DFT results

| compound | case | method | remark | specific resistance added to the clean boundary's [fΩ m²] | specific resistance [fΩ m²] | mean electron reflection probability [%] | Landauer conductance per area [×10¹⁵ S/m²] |
|---|---|---|---|---|---|---|---|
| ruthenium on the Ni sublattice at the Σ3 (111)[1-10] symmetric tilt grain boundary in NiAl with the CsCl structure | 3.52 solutes per nm² of boundary | PBEsol + Landauer transport | the same calculation in r2SCAN missed its lab check on pure metals' clean boundaries; may not be converged | 0.192 | 0.871 | 48.6 | 0.5577 |
| N at the Σ13 (510)[001] symmetric tilt grain boundary in bcc W | interstitial, 3.91 solute atoms per nm² | LAK + Landauer transport | the same calculation in r2SCAN missed its lab check on pure metals' clean boundaries; the solute changed the boundary's structure; may not be converged | 0.848 | 1.71 | 57.0 | 0.3343 |